First-principles data

r²SCAN run on IrRh2Pt [P4/mmm], (110) slab, 5.7 Å film finished: surface energy = 2.63 J/m^2
PET-MAD-S 1.6 (machine-learned potential) run on BaCaGe [Pnma], (100) slab, 17.0 Å film finished: surface energy = 0.86 J/m^2
r2SCAN-L run on Sn5Se5S [C2/m], (100) slab, 12.2 Å film (remark: doubtful: it includes the strain energy of another functional's geometry) finished: surface energy = 0.41 J/m^2
WC run on SrSiV2O8 [P-3], (10-10) slab, 9.2 Å film (remark: doubtful: it includes the strain energy of another functional's geometry) finished: surface energy = 0.73 J/m^2
PET-OMAD-S (machine-learned potential) run on ordered Rb0.5Li0.5Br [Immm], (100) slab, 10.7 Å film finished: surface energy = 0.24 J/m^2
PBEsol run on Sc2CoIn [P4/mmm], (110) slab, 8.9 Å film finished: surface energy = 1.37 J/m^2
PET-MAD-S 1.6 (machine-learned potential) run on HgZn4S2Te3 [R3m], (11-20) surface, 6.2 Å film finished: surface energy = 0.25 J/m^2
BEEF-vdW run on Mo3N2 [R-3c], (10-11) surface, 8.3 Å film (remark: doubtful: it includes the strain energy of another functional's geometry) finished: surface energy = 2.06 J/m^2
r2SCAN+D3(BJ)-ATM run on Cs2RhF4Cl2 [I4/mmm], (100) slab, 13.8 Å film finished: surface energy = 0.22 J/m^2
LDA run on PbCd2STe2 [P3m1], (11-20) slab, 11.7 Å film (remark: doubtful: it includes the strain energy of another functional's geometry) finished: surface energy = 0.30 J/m^2
r²SCAN run on Ga5N2PAs2 [R3m], (11-20) slab, 5.5 Å film (remark: doubtful: the cell's symmetry or starting geometry may have kept it from a lower structure) finished: surface energy = 0.58 J/m^2
r2SCAN+D3(BJ) run on Rh2Pd3 [R-3m], (10-11) slab, 9.4 Å film finished: surface energy = 2.54 J/m^2